Computed values

adsorbate-free Ru (0001) facet, Si atom (in C6H14NSi; bonded to N, and to 3 Ru of the surface) of reacted SiH3(NiPr2) (split into C6H14NSi (on Ru) and 3 × H (on Ru)), coverage 0.99 per nm² by RPBE ΔSCF on r2SCAN+rVV10 geometries (remark: not checked against measurements; other products may be lower) → Si 2p3/2 binding energy shift relative to Si bonded to 3 H and N in gas-phase SiH3(NiPr2), with the work function of the adsorbate-free surface added -2.30 eV
aqueous-phase reaction Si(C2H3O2)2(OH)2 + H2O → Si(C2H3O2)2(OH)3⁻ + H⁺, ligand, in any protonation state: acetate by r2SCAN-D4/SMD//B3LYP-D4 with no outer waters and a literature proton hydration energy (remark: the same calculation in ωB97M-V/SMD missed its lab check; the method's mean absolute error on like measurements is 4.0 log units) → pKa value at 25 °C 2.1
Co(CH2CHCH2)(CO) adspecies on the Si termination of CoSi2(111) by r2SCAN+rVV10//rev-vdW-DF2 (remark: the same calculation in rev-vdW-DF2 missed its lab check) → energy of formation from Co(s), CH4(g), H2O(g) and H2(g) 3.80 eV
Langmuir–Hinshelwood step RhCl(CO)2* + BH2* → Rh(CO)2* + BH2Cl* on Rh(111) by optB88-vdW//rev-vdW-DF2 (remark: this method puts whole depositions too far uphill) → reaction energy with each species adsorbed separately 0.25 eV
monoclinic HfO2, O_i–O_i center, charge +1, spin 1/2, about C1 symmetry, nucleus: Hf with 8 O at 2.08 to 2.26 Å, 2.21 Å from the atom with the most spin by PBEsol on HSE06 geometries (remark: the isotropic part lacks core polarization) → ¹⁷⁷Hf Fermi contact hyperfine interaction -10.8 MHz, axial hyperfine constant b of hafnium-177 with A∥ = a + 2b -0.33 MHz
gaseous i-C3F7OCH3, name: heptafluoroisopropyl methyl ether by ωB97X-D3(BJ) → stockholder (Hirshfeld) charge on the CH3 group 0.15 e, net Hirshfeld charge on the O atom -0.16 e, algebraically smallest Hirshfeld (stockholder) charge on an individual C atom not attached to H 0.11 e, max. Hirshfeld charge per C atom bearing no H 0.23 e, minimum Hirshfeld atomic charge q(F) -0.09 e, most positive F net atomic charge by Hirshfeld partitioning -0.08 e
amorphous Si3N4 with one added Co atom, charge 0, mean over cells' lowest sites by r2SCAN (remark: a learned potential made the glass; the guest binds to a flaw of the glass in some cells) → Bader charge of Co 0.48 e, total spin magnetic moment 2 μ_B
amorphous InGaZnO4 quenched at 3 K/ps, O atom (bonded to 3 In; 2.80 Å from the defect) at an O vacancy holding two H (charge 0; as two H on metals; the missing O was bonded to 2 In and 1 Ga; nearest metals Ga at 1.9 Å, In at 2.0 Å, In at 2.5 Å, Zn at 3.1 Å and Ga at 3.4 Å) by HSE06 on r2SCAN geometries (remark: such values missed their lab check; a learned potential made the glass) → ¹⁷O quadrupolar coupling constant C_Q 3.89 MHz
ZrSiO4 in the amorphous state, reaction Zr-O + H2O → Zr-OH + H-O of one molecule with one Zr-O bond, at one 2.07 Å bond picked for a low transition state, with the attacked Zr bonded to 5 O, and the leaving O to 3 Zr at angles of 99° and 155° to the bond, before the molecule comes by r2SCAN+rVV10 (remark: a learned potential made the glass) → Bader effective charge of the Zr being attacked 2.64 e, Bader charge of the leaving oxygen -1.32 e
W(110) (clean surface), ordered monolayer of the carboxylic acid C11H5F17O2 (R-COOH → RCOO* + ½ H2, R = 1H,1H,2H,2H-perfluorodecyl), 3.54 molecules per nm², 1 per cell by BEEF-vdW on rev-vdW-DF2 geometries (remark: this kind of calculation missed its lab check; such changes were mostly too negative; a carboxylate has bent over, and binds through its carbon too) → change in work function after coating (Δφ) 0.93 eV
GaAs:Ge (F-43m, [Ge] = 1.4×10²¹ cm⁻³, 6.25% of the As sublattice), periodic array of neutral dopants, at the undoped r2SCAN lattice, no spin-orbit coupling by TASK on r2SCAN geometries (remark: not checked against measurements) → hole Fermi energy measured down from the top of the valence band 0.326 eV, height of the conduction-band minimum (CBM) above the Fermi energy 1.801 eV
clean (001)-oriented C54 TiSi2 surface, O atom (bonded to N, and to Ti of the surface) of intact adsorbed NO, coverage 0.64 per nm² by r2SCAN ΔSCF on r2SCAN+rVV10 geometries (remark: its lab check passed, but had no case like this; the thin slab distorts; the surface is metastable, as it has a lower form; at best metastable, as a reacted form is lower) → binding energy Eb of the oxygen 1s level with respect to the Fermi energy after calibration to one experimental line 530.86 eV
Cu (Fm-3m, no. 225), under a constant hydrostatic pressure of 8 GPa, in tension along [111], other stresses relaxed, stress and strain counted from the hydrostatic state by PBEsol (remark: not checked against measurements; in r2SCAN an instability sets in before the peak) → ideal tensile strength (first maximum of the true stress) 33.2 GPa, engineering strain at the peak of the tensile stress–strain curve 25 %
reaction [Ce(H2O)8]³⁺ + C4H4O6²⁻ ⇌ [Ce(C4H4O6)(H2O)6]⁺ + 2 H2O in aqueous solution, ligand, in any protonation state: L-tartrate by ωB97M-V/SMD//B3LYP-D4 with no outer waters (remark: this method missed its lab check; the method's mean absolute error on like measurements is 8.1 log units) → log stability constant (log₁₀ K) at 25 °C 11.1, standard free energy of reaction (ΔG°_r, 25 °C) -63.2 kJ mol⁻¹
the reaction cyclo[CH(SiI)CHCHCHCH]* → (Cp)* + SiI* on Si-terminated tetragonal MoSi2(112) by harmonic transition-state theory on RPBE//rev-vdW-DF2 → log10(k1/s⁻¹), forward step, T = 200 °C 3.8, log10(k1/s⁻¹), forward step, T = 300 °C 5.4, log10(k1/s⁻¹), forward step, T = 400 °C 6.6
gaseous Hf(NMe2)3(NEtMe), name: tris(dimethylamido)(ethylmethylamido)hafnium by ωB97M-V//ωB97X-D3(BJ) → ΔE_relax (cation, neutral geometry → cation geometry) -0.67 eV